First-principles data

With HSEsol, we obtain for a vacancy on the magnesium sublattice neighboring substitutional aluminum on the magnesium site in MgO (minimum-energy configuration at every charge state) (remark: not checked against measurements) a transition level above valence band (+1/0) of 0.38 eV, a pressure coefficient of the transition level's height above the valence band (+1/0) of -4 meV/GPa and a pressure coefficient of the transition level's depth below the conduction band (+1/0) of 67 meV/GPa.
Calculations on substitutional platinum on the aluminum site in corundum (Al₂O₃) (minimum-energy configuration at every charge state) with DD-r2SCAN (remark: not checked against measurements) yield a transition level above valence band (+1/0) of 5.05 eV, a pressure coefficient of the transition level's height above the valence band (+1/0) of 16 meV/GPa and a pressure coefficient of the transition level's depth below the conduction band (+1/0) of 34 meV/GPa.
With r²SCAN, we obtain for substitutional iron on the gallium site neighboring substitutional carbon on the oxygen site in monoclinic Ga₂O₃ (minimum-energy configuration at every charge state) (remark: the pair may not be bound; not checked against measurements) a transition level above valence band (0/-1) of 2.26 eV, a pressure coefficient of the transition level's height above the valence band (0/-1) of 1 meV/GPa and a pressure coefficient of the transition level's depth below the conduction band (0/-1) of 44 meV/GPa.
Calculations on substitutional chromium on the hafnium site in HfZrO₄ (space group Pc) (net spin moment: 2 μB for charge 0, 3 μB for charge -1) with DD-r2SCAN yield a transition level above valence band (0/-1) of 1.80 eV and a transition level below conduction band (0/-1) of 4.53 eV.
Calculations on interstitial Mg in stibnite Sb2S3 (space group Pnma) with r2SCAN+rVV10 with HSE06 band edges (remark: a lower state may be missing) yield a transition level above valence band (+2/0) of 1.34 eV and a transition level below conduction band (+2/0) of 0.49 eV.
Calculations on a nickel interstitial in cubic Al₈SbAs₇ (space group F-43m) (ordered phase of the alloy) with HSE (remark: a lower state may be missing; less sure for a partly filled d or f shell; this method missed its lab check) yield a transition level above valence band (+1/0) of 0.72 eV and a transition level below conduction band (+1/0) of 0.94 eV.
With HSE06 + a hydrogenic model with r2SCAN's band mass, we obtain for substitutional magnesium on the gallium site in tetragonal GaAlSb₂ (space group P-4m2) (ordered phase of the alloy) (remark: spin-orbit coupling matters here, and is left out; not checked against measurements) a transition level above valence band (0/-1) of 0.02 eV and a transition level below conduction band (0/-1) of 1.07 eV.
With r2SCAN+rVV10 with HSE06 band edges, we obtain for substitutional bromine on the tellurium site in 2H-MoTe₂ (space group P6₃/mmc) (remark: this method missed its lab check) a transition level above valence band (+1/0) of 1.00 eV and a transition level below conduction band (+1/0) of 0.18 eV.
With DD-r2SCAN, we obtain for substitutional iridium on the germanium site in rutile GeO₂ (space group P4₂/mnm) (minimum-energy configuration at every charge state) (remark: not checked against measurements) a transition level above valence band (+1/0) of 1.96 eV, a pressure coefficient of the transition level's height above the valence band (+1/0) of 2 meV/GPa and a pressure coefficient of the transition level's depth below the conduction band (+1/0) of 50 meV/GPa.
With HSE, we obtain for substitutional platinum on the gallium site in GaP (net spin moment: 2 μB for charge +1, 3 μB for charge 0) (remark: the spin is unsure) a transition level above valence band (+1/0) of 0.30 eV and a transition level below conduction band (+1/0) of 1.96 eV.
With HSE, we obtain for substitutional antimony on the cadmium site in CdTe (net spin moment: 1 μB for charge +2, 0 μB for charge +1) a transition level above valence band (+2/+1) of 0.07 eV and a transition level below conduction band (+2/+1) of 1.44 eV.
With HISS, we obtain for substitutional tungsten on the indium site neighboring substitutional hafnium on the indium site in monoclinic InGaZnO₄ (space group P2/m) (ordered cations, on the In site with 6 O neighbours (mean 2.19 Å) and the In site with 6 O neighbours (mean 2.19 Å), spin 1 μB at q = +3 and 2 μB at q = +2, metastable configuration at q = +2) (remark: the pair isn't bound at some charges; this method missed its lab check) a transition level above valence band (+3/+2) of 2.94 eV and a transition level below conduction band (+3/+2) of 1.10 eV.
With HSE, we obtain for substitutional silicon on the oxygen site in orthorhombic MgZnO₂ (space group Pmc2₁) (chemically ordered alloy, host site 2a with 2 Mg/2 Zn coordination, d_avg = 1.98 Å) (remark: the host's gap may be too narrow) a transition level above valence band (+4/+3) of 2.46 eV, a transition level below conduction band (+4/+3) of 1.40 eV, a transition level above valence band (+3/+2) of 2.93 eV and a transition level below conduction band (+3/+2) of 0.93 eV.
With HSE, we obtain for substitutional bismuth on the aluminum site in cubic Al₄Sb₃As (space group P-43m) (ordered phase of the alloy) (remark: spin-orbit coupling matters here, and is left out; a charge may not be stable) a transition level above valence band (+2/+1) of 0.14 eV and a transition level below conduction band (+2/+1) of 1.29 eV.
Calculations on interstitial C in monoclinic ZrO2 (space group P21/c) (net spin 0 μB at charge 0 and 1 μB at charge -1, in a metastable form at charge 0) with HISS (remark: one charge is never the lowest (negative U); this method missed its lab check) yield a transition level above valence band (0/-1) of 4.30 eV and a transition level below conduction band (0/-1) of 1.83 eV.
Calculations on a vacancy on the oxygen sublattice neighboring substitutional yttrium on the hafnium site in ferroelectric orthorhombic HfO₂ (minimum-energy configuration at every charge state) with r²SCAN (remark: its two charges lie on unlike sites or axes; not checked against measurements) yield a transition level above valence band (0/-1) of 3.66 eV, a pressure coefficient of the transition level's height above the valence band (0/-1) of 4 meV/GPa and a pressure coefficient of the transition level's depth below the conduction band (0/-1) of 7 meV/GPa.
Calculations on substitutional germanium on the yttrium site neighboring substitutional fluorine on the oxygen site in C-type Y₂O₃ (minimum-energy configuration at every charge state) with r²SCAN (remark: its two charges lie on unlike sites or axes; not checked against measurements) yield a transition level above valence band (+2/0) of 2.55 eV, a pressure coefficient of the transition level's height above the valence band (+2/0) of 43 meV/GPa and a pressure coefficient of the transition level's depth below the conduction band (+2/0) of -16 meV/GPa.
With rev-vdW-DF2, we obtain for an adatom of Ti on free-standing monolayer WSe2 (2H) under 4% biaxial tension (remark: a shallow level, mostly set by the cell's size; depends on the cell's size; the same atoms are lower as another defect; such values missed their lab check) a transition level above valence band (+1/0) of 0.70 eV, a transition level below conduction band (+1/0) of 0.39 eV and a transition level relative to the vacuum level (+1/0) of -4.72 eV.
Calculations on substitutional oxygen on the phosphorus site in tetragonal InAlP₂ (space group P-4m2) with r2SCAN with HSE06 band edges (remark: this method missed its lab check) yield a transition level above valence band (+1/-1) of 1.04 eV and a transition level below conduction band (+1/-1) of 1.22 eV.
With r²SCAN, we obtain for substitutional magnesium on the silicon site neighboring substitutional fluorine on the oxygen site in alpha-quartz SiO₂ (space group P3₂21) (net spin moment: 1 μB for charge +2, 0 μB for charge +1) (remark: it has rearranged away from the named sites; the spin is unsure; one charge would lose its carrier to a band; this method missed its lab check) a transition level above valence band (+2/+1) of -0.26 eV and a transition level below conduction band (+2/+1) of 6.86 eV.
With DD-r2SCAN, we obtain for substitutional germanium on the silicon site neighboring substitutional carbon on the silicon site in β-Si₃N₄ (net spin moment: 1 μB for charge -1, 0 μB for charge -2) a transition level above valence band (-1/-2) of 4.84 eV and a transition level below conduction band (-1/-2) of 2.11 eV.
Calculations on a manganese interstitial in alpha-AlF₃ with r2SCAN with HSE06 band edges (remark: a lower state may be missing; less sure for a partly filled d or f shell; an unsure finite-size correction; the host's gap may be too narrow) yield a transition level above valence band (+2/+1) of 7.72 eV and a transition level below conduction band (+2/+1) of 2.79 eV.
With DD-RSH-CAM, we obtain for a chlorine interstitial in orthorhombic Sb₂Se₃ (space group Pnma) (remark: a lower state may be missing; the guest may have taken a host atom's site; this method missed its lab check) a transition level above valence band (+3/+1) of 0.37 eV, a transition level below conduction band (+3/+1) of 1.00 eV, a transition level above valence band (+1/-1) of 0.70 eV and a transition level below conduction band (+1/-1) of 0.67 eV.
Calculations on substitutional titanium on the boron site in cubic BAs (total spin moment of 0 μB in the +1 charge state and 1 μB in the 0 charge state, with a metastable structure in the 0 charge state) with HISS (remark: it has rearranged away from the named sites; this method missed its lab check) yield a transition level above valence band (+1/0) of 0.78 eV and a transition level below conduction band (+1/0) of 1.37 eV.